According to DFT-PBEsol, perovskite BaZrO$_{3}$:Zn (1 Zn_Ba per 8 f.u.) (σ = 0, SG P1, a$_{pc}$ ≤ b$_{pc}$ ≤ c$_{pc}$) (remark: not checked against measurements; the cell is polar, so this may be a frozen ferroelectric's response; includes local shifts around the defects) has an ionic polarization calculated from formal charges of 16.5 μC/cm².

According to LAK on r2SCAN geometries, an H atom (neighbours Ga at 1.56 Å (which has 2 O); nearest O at 2.41 and 2.59 Å) at an O vacancy with one H 2.1 Å away (charge 0; as H on metal; the missing O was bonded to 3 Ga; the metals nearest to the vacant site are Ga at 1.1 Å, Ga at 1.8 Å, Ga at 3.0 Å, Ga at 3.5 Å and Ga at 3.7 Å) in a-Ga$_{2}$O$_{3}$ (remark: a learned potential made the glass; this form is never the stable one in HSE06) has an integrated s spin density within the atom's PAW sphere of 0.077 electrons.

At the r2SCAN+rVV10 level, the etch step (*Si)SiF3 + F2(g) → *SiF + SiF4(g) (F2 breaking the last Si-Si back bond; once the site has reacted with 2 F2) on Si$_{0.5}$Ge$_{0.5}$(100) 2×1 with a single F bonded to each dimer atom (initial bonded neighbors of one Si at the site: F 1.56 Å, F 1.59 Å, F 1.60 Å, Si 2.34 Å, 1.22 nm² slab cell) (remark: not checked against measurements; one random arrangement of the alloy) shows an adsorption energy E$_{ads}$ prior to reaction, with negative values for exothermic adsorption of -0.23 eV.

According to PBEsol ΔSCF on r2SCAN+rVV10 geometries, a C atom (bonded to 3 H and N; one of 2 alike) of intact adsorbed HNMe2 on (0001) face of wurtzite-structure ZnO after hydroxylation, carrying 5.6 OH bridges per nm² (adsorbate coverage of 0.92 per nm²) (remark: the slab has an unscreened polarization field; the slab's own field lowers the top's lines by roughly 0.2 eV against the substrate's; a bond of the surface opens) has a C 1s BE (vs. E$_{vac}$ of the adsorbate-free surface, one-point calibration to experiment) of 289.63 eV.

At the rev-vdW-DF2 level, an ordered monolayer of the alcohol C12H26O (R-OH → RO* + H*, R = dodecyl, H* on a surface anion) on bare rutile GeO2(110) (4.2 molecules per nm², 3 per cell) (remark: this kind of calculation missed its lab check; sensitive to the slab's thickness; such tilts were far too large; protons moved, so the layer isn't quite the equation's product) shows a tail tilt ⟨θ⟩ from the surface normal of 42.7 degrees.

At the PBEsol on HSE06 geometries level, a Si dangling bond (backed by three Si) with added F (charge 0; 0.1 Å into the amorphous HfO2 from the interface; nearest its centre are F at 0.8 Å, Si at 0.8 Å and Si at 2.7 Å) in a stack of HfO$_{2}$/Si(001) stack (remark: atoms' shifts narrowly missed their lab check; one small model of the interface) shows a defect-induced initial-state Hf 4f core-level shift for one atom 4.2 Å from the defect center of -0.03 eV, a defect-induced initial-state Si 2p core-level shift for one atom 4.2 Å from the defect center of 0.01 eV, a defect-induced initial-state O 1s core-level shift for one atom 4.3 Å from the defect center of -0.03 eV and a defect-induced initial-state Hf 4f core-level shift for one atom 4.6 Å from the defect center of -0.03 eV.

At the r2SCAN+rVV10 level, the Mo(110)/w-Al$_{0.67}$Sc$_{0.33}$N(0001)/Mo(110) capacitor in short circuit (8 cation planes thick, ordered alloy with zigzag chains of the rarer cation, bcc Mo strained to fit the film, abrupt single-domain model, polarized from bottom to top, with one N vacancy in the layer of cation plane 5 from the bottom, one per 83 Å², neutral cell, planes counted from the interface that the polarization points away from) (remark: not checked against measurements) shows a defect-induced band shift in cation layer 7 with respect to the Fermi level of -0.19 eV and a defect-induced band shift in cation layer 8 with respect to the Fermi level of -0.06 eV.

According to r2SCAN+rVV10, a free-standing (211) film of 5 cation layers cut from antipolar orthorhombic (Pbca) Hf0.5Zr0.5O2 (indexed on a 10.0 × 5.2 × 5.1 Å cell, Hf and Zr in alternate planes, at -1.5% biaxial strain, bare) (remark: not checked against measurements) has a cation layer 1–2 spacing (numbering from the higher-E$_{vac}$ side) of 2.995 Å, a cation layer 2–3 spacing (numbering from the higher-E$_{vac}$ side) of 2.987 Å, a cation layer 3–4 spacing (numbering from the higher-E$_{vac}$ side) of 2.988 Å and a cation layer 4–5 spacing (numbering from the higher-E$_{vac}$ side) of 2.997 Å.